DFT results

- cubic zinc telluride, Va$_{Zn}$ defect, μ$_{tot}$(q = 0) = 0 μB, μ$_{tot}$(q = -1) = 1 μB: HISS (remark: the spin is unsure) mass-weighted displacement ΔQ between the charge states (0/-1) 14.82 amu^½ Å, largest displacement of an atom between the charge states (0/-1) 0.81 Å
- Si–O bond cleavage in the low-k organosilicate cluster model Si(CH$_3$)(OH)$_2$–OSiH$_3$ by two HF molecules in aqueous solution, 1 M pre-complexed etchant, +3 explicit H2O, associative route: ωB97M-V/C-PCM//B3LYP-D4 (remark: this method missed its lab check) Gibbs energy of the reactant complex relative to the separated reactants (25 °C) 28.6 kJ/mol
- wurtzite ZnO [P63mc], S on O's site next to S on O's site, in its lowest form at each charge: HSE06 (remark: not checked against measurements) change in formation energy at a hydrostatic volume change of -1.5% (charge +2, Fermi level at the valence band top) 400 meV, change in formation energy at a hydrostatic volume change of +1.5% (charge +2, Fermi level at the valence band top) -395 meV, change in formation energy at -2% biaxial strain in the (001) plane (charge +2, Fermi level at the valence band top) 398 meV, change in formation energy at +2% biaxial strain in the (001) plane (charge +2, Fermi level at the valence band top) -478 meV, change in formation energy at -1% strain under uniaxial stress along [100] in the most favourable orientation (charge +2, Fermi level at the valence band top) 15 meV, change in formation energy at +1% strain under uniaxial stress along [100] in the most favourable orientation (charge +2, Fermi level at the valence band top) -70 meV
- (10$\bar{1}$0) α-quartz SiO$_2$ bearing 7.6 vicinal OH groups per nm², etch step (*O)3Si(OH) + HF(g) → (*O)2SiF(OH) + *OH (HF breaking the Si-O back bond), in-plane cell area of 1.31 nm²: HSE06-D3(BJ)//r²SCAN+rVV10 with a ωB97M-V cluster correction (remark: not checked against measurements) adsorption energy before reaction (negative if bound) -0.64 eV
- bare (111)-oriented nickel surface, ordered monolayer of the phosphonic acid C18H39O3P (R-PO(OH)2 → RPO3* + H2, R = octadecyl), 4.81 molecules/nm², 1 per cell: BEEF-vdW on rev-vdW-DF2 geometries (remark: not checked against measurements; uncertain by about 0.2 μB) change in the ferromagnetic slab's spin moment on coating 0.7 μB per molecule
- the first intermediate in the aqueous cleavage of the Si-Ge bond of SiH2(GeH3)-GeH3 (a cluster model of SiGe) by HF2⁻, 4 further explicit waters, etchant at 1 mol/L, associative path; at this point: adduct: B3LYP-D4/C-PCM Si-Ge distance (bond to the leaving group) 2.540 Å, Si-F distance (new bond) 1.857 Å, angle between the new bond and the bond to the leaving group 177 degrees
- O-doped 2H-WSe$_2$ (P63/mmc) with 1% of Se sites substituted (3.2×10²⁰ cm⁻³), 3D bulk layered phase, charge-neutral ordered dopants, undoped r2SCAN+rVV10 cell, 3m dopant site: r²SCAN+rVV10 (remark: not checked against measurements) mean nearest-neighbor distance of O 2.077 Å, displacement of O from the lattice site 0.68 Å, mean nearest-neighbor distance of the replaced atom in the undoped host 2.533 Å
- surface of amorphous InGaZnO$_4$, initially bare, with 3.4 HBr per nm² added, recoil ejection of Br from the surface, outermost Br atom with 1 Br-In bond to the surface, 4.614 eV recoil along the outward surface normal, 1.16 nm² cell, 0 K, single trajectory: r²SCAN molecular dynamics (remark: the fragment may still share charge with the slab where its flight was stopped; a learned potential made the glass) rise of the Br (at 155.8 fs) 3.51 Å
- elementary step cyclo[CCCH$_2$CH$_2$CHCHCH$_2$CH$_2$]* + O* -> cyclo[CCCH$_2$CH$_2$CCHCH$_2$CH$_2$]* + OH* on the Ir(100) surface: harmonic transition-state theory on rev-vdW-DF2 (remark: this method missed its lab check on barriers) log10 of the forward rate constant in s⁻¹ (200 °C, per site at unit coverages) 2.4, log10 of the forward rate constant in s⁻¹ (300 °C, per site at unit coverages) 4.2, log10 of the forward rate constant in s⁻¹ (400 °C, per site at unit coverages) 5.5, log10 of the backward rate constant in s⁻¹ (300 °C, per site at unit coverages) 0.4
- polar orthorhombic (Pca21) HfO2 with La on 6.25% of the cation sites and V on 6.25% of the cation sites, stress-free, one quasi-random Hf28La2V2O64 cell, uniform polarization reversal with the polar and spacer layers swapping roles: LDA (remark: not checked against measurements) energy of the reversed state relative to the start, with the dopants left in place 2.7 meV per formula unit, spontaneous polarization (half the charge switched along c) 51.8 μC/cm²
- SiH$_3$N(CH$_3$)$_2$* → N(CH$_3$)$_2$* + SiH$_3$* step on the ScSi(010) slab with Sc and Si in its terminating layer (bulk axis order c < a < b): optB88-vdW//rev-vdW-DF2 (remark: not checked against measurements) reaction energy (each species adsorbed separately) -0.27 eV
- pristine hexagonal La$_2$O$_3$(0001), Cl atom (bonded to Mo, and to La of the surface) of intact adsorbed MoO2Cl2, θ = 0.83 nm⁻²: r²SCAN ΔSCF on r²SCAN+rVV10 geometries (remark: its lab check passed, but had no case like this; a little less sure, as it converged slowly) core-level Cl 2p3/2 binding energy (from the vacuum level of the adsorbate-free surface, calibrated to one measured line) 203.21 eV